Calculated properties

r²SCAN predicts that MgZnVO4 (Imma) has a bulk modulus of 174 GPa.
r²SCAN predicts that intermetallic LiNiSn (P21/m, monoclinic) has a bulk modulus of 81 GPa.
r²SCAN predicts that SrCaIr4 (P-3m1) has a bulk modulus of 173 GPa.
r²SCAN gives KLuO2 (R-3m) a bulk modulus of 96 GPa.
r2SCAN+U predicts that Ac2Ti2O7 (Fd-3m) has a bulk modulus of 178 GPa.
r2SCAN+U predicts that LiMg2AlV4O8 (I4/mmm) has a bulk modulus of 175 GPa.
r2SCAN+rVV10 gives VSbO5 (P2/c, monoclinic) a bulk modulus of 152 GPa.
r²SCAN predicts that Hf7SnO16 (P1) has a bulk modulus of 203 GPa.
r²SCAN gives intermetallic Fe3Ir2Ga (Immm, orthorhombic) a bulk modulus of 215 GPa.
r²SCAN predicts that MoOsB4 (P-6m2) has a bulk modulus of 322 GPa.
r²SCAN gives Ca3GeSi2O9 (P-1) a bulk modulus of 96 GPa.
r²SCAN predicts that Sc8C3N (R-3m, rhombohedral) has a bulk modulus of 94 GPa.
r2SCAN+U predicts that the calcium vanadium oxide Ca3V5O12 (R-3c, rhombohedral) has a bulk modulus of 134 GPa.
GGA-PBEsol predicts that the cesium thorium iridium germanide CsThIr4Ge4 (P4/nmm, tetragonal) has a bulk modulus of 59 GPa.
r²SCAN predicts that RuOsSi2 (P21) has a bulk modulus of 224 GPa.
r2SCAN+rVV10 predicts that Ge10Se17F6 (C2, monoclinic) has a bulk modulus of 17 GPa.
r²SCAN gives the potassium nickel oxide K3NiO2 (P41212, tetragonal) a bulk modulus of 27 GPa.
r²SCAN gives Ti36Si17BiN18 (P-6m2, hexagonal) a bulk modulus of 188 GPa.
r²SCAN predicts that Al2Te2O9 (R-3c, rhombohedral) has a bulk modulus of 213 GPa.
r²SCAN gives Cd2ZnBeSe4 (I-4) a bulk modulus of 61 GPa.
r²SCAN gives L21 Ni2HfSn a bulk modulus of 170 GPa.
r2SCAN+rVV10 predicts that the beryllium gold oxide BeAu2O4 (I41/amd, tetragonal) has a bulk modulus of 126 GPa.
r²SCAN gives AgPbRu2O7 (Imma) a bulk modulus of 164 GPa.
r2SCAN+rVV10 predicts that Zn5In4As4Te5 (Cmc21) has a bulk modulus of 55 GPa.